First-principles data

## SiO<sub>2</sub>/Si<sub>0.75</sub>Ge<sub>0.25</sub>(110) interface with the Si<sub>0.75</sub>Ge<sub>0.25</sub> strained to Si, Si dangling bond (backed by three Si, a centre of the Pb family) near the interface, 0.9 Å into the Si0.75Ge0.25 from interface 1, total charge 0, reaction: Si• + H2O → Si-OH + H
RPBE results
remark: one path at one site in one model; the bonds that change differ from those named; the released atom ends up bonded, not free; not checked against measurements
transition-state energy, E<sub>TS</sub>, with the bare neutral dangling bond and H<sub>2</sub>O in the gas phase as the energy zero: 1.13 eV
E<sub>FS</sub> relative to neutral DB + H<sub>2</sub>O(g): 0.54 eV

## β-yttrium trialuminide, after r2SCAN structural relaxation
r²SCAN results
G/A (ballistic) across (0001): 0.404 ×10¹⁵ S/m²
G/A (ballistic) across (10-10): 0.377 ×10¹⁵ S/m²
G/A (ballistic) across (11-20): 0.383 ×10¹⁵ S/m²
G/A (ballistic) across (10-11): 0.385 ×10¹⁵ S/m²

## bixbyite In2O3 [Ia-3], B on In's site, C2-symmetric In site, neutral, B relaxed off the site, like an interstitial beside a vacancy, 1e20 defects/cm³
HSE06 (partly with r2SCAN force constants) + T-matrix and Boltzmann transport results
remark: the same calculation in r2SCAN missed its lab check
lattice thermal conductivity κ<sub>L</sub> at 200 K: 12.5 W/mK
lattice thermal conductivity κ<sub>L</sub> at 400 K: 6.93 W/mK
lattice thermal conductivity κ<sub>L</sub> at 600 K: 5.09 W/mK

## the gas-phase ion-pair formation e⁻ + CrO2 → CrO⁺ + O⁻ + e⁻
B2GP-PLYP-D3(BJ)//ωB97X-D3(BJ) results
remark: not checked against measurements; spin-contaminated
thermochemical threshold at 0 K: 12.90 eV

## isolated Mo adatom on Co(0001) whose top layer contains Ge at a fraction of 1/4
transition-state theory on RPBE results
remark: not checked against measurements; functionals disagree on its spin; the added element's arrangement is assumed
hopping rate per path in the easiest direction at 25 °C: 39000 s⁻¹
hopping rate per path in the easiest direction at 100 °C: 1.4e+06 s⁻¹
hopping rate per path in the easiest direction at 250 °C: 8.5e+07 s⁻¹
hopping rate per path in the easiest direction at 400 °C: 8.3e+08 s⁻¹

## BHF<sub>2</sub>* on Ru(0001)
detailed balance with unit sticking on rev-vdW-DF2 results
remark: this method missed its lab check on binding energies
log10 of the desorption rate constant in s⁻¹ at 200 °C: 5.6
log10 of the desorption rate constant in s⁻¹ at 300 °C: 7.3
log10 of the desorption rate constant in s⁻¹ at 400 °C: 8.5

## platinum cobaltate [R-3m, no. 166], after r2SCAN structural relaxation
GGA-PBEsol results
(ρ₀λ)_a, constant mean free path: 13.9 ×10⁻¹⁶ Ω m²
c-axis ρ₀λ figure of merit in the constant-mean-free-path approximation: 3340 ×10⁻¹⁶ Ω m²
resistivity-mean free path product ρλ in the constant-λ approximation (from the orientationally averaged conductivity): 20.7 ×10⁻¹⁶ Ω m²

## third transition state in the aqueous cleavage of the Si-O bond of Si(OH)2-O in the ring Si(OH)2O(SiH2O) (a cluster model of strained SiO2) by OH⁻, 3 further explicit waters, etchant at 1 mol/L, associative path; at this point: 2 H transfers
ωB97M-V/SMD//B3LYP-D4 results
Wiberg bond index of the Si–O bond to the leaving group: 0.51
IAO charge on the central Si atom: 1.85 e
intrinsic atomic orbital (IAO) charge of the departing oxygen: -1.08 e

## amorphous InZnO_x (In/Zn = 1/1), 90 O atoms, quenched structure 1, no defects
r2SCAN with semicore states results
remark: such values missed their lab check; a learned potential made the glass
all-site mean magnitude of C_Q (e²qQ/h) for ¹⁷O: 2.56 MHz
mean absolute ¹⁷O C_Q of the 18 OM3 sites (M = metal): 4.28 MHz
mean absolute ¹⁷O C_Q of the 71 OM4 sites (M = metal): 2.14 MHz

## HfZrO4 [P21], interstitial Si, an ordered alloy
r²SCAN results
Bader charge of the Si atom in charge state +4: 3.32 e
Bader charge of the Si atom in charge state +2: 2.21 e
Bader charge of the Si atom in charge state 0: 1.03 e
Bader charge of the Si atom in charge state -2: -0.09 e

## Si<sub>3</sub>N<sub>4</sub>/Si(111) interface with a nearby nitrogen vacancy, 5.1 Å from interface 2 in a-Si<sub>3</sub>N<sub>4</sub>, coordinated by 3 Si
HSE results
remark: one site in one model; one charge is only metastable; not converged with the cell's size; this method missed its lab check
thermodynamic transition level ε(+1/0) relative to the Si valence band maximum: 1.84 eV
depth of the (+1/0) transition level below the Si conduction band edge: -0.72 eV
Fermi level above the amorphous Si<sub>3</sub>N<sub>4</sub> VBM at which charge states +1 and 0 have equal formation energy: 3.18 eV
energy from the +1/0 transition level up to the amorphous Si<sub>3</sub>N<sub>4</sub> CBM: 1.26 eV
thermodynamic transition level ε(+1/-1) relative to the Si valence band maximum: 1.20 eV
depth of the (+1/-1) transition level below the Si conduction band edge: -0.08 eV

## low-density a-InGaZnO<sub>4</sub> (ρ = 4.75 g/cm³), O atom (bonded to 1 In and 2 Ga; 3.09 Å from the defect) at an O vacancy holding one H (charge -1; as H on metal; the missing O was bonded to 1 Ga and 3 Zn; nearest metals Ga at 1.7 Å, Zn at 1.8 Å, Zn at 2.1 Å, Ga at 3.7 Å and In at 3.7 Å)
LAK on r2SCAN geometries results
remark: such values missed their lab check; a learned potential made the glass; it may ionize in a larger cell; metals trap two of the electrons, and in HSE06 such forms are almost never as stable as charge +1
NQCC C_Q for ¹⁷O: 4.19 MHz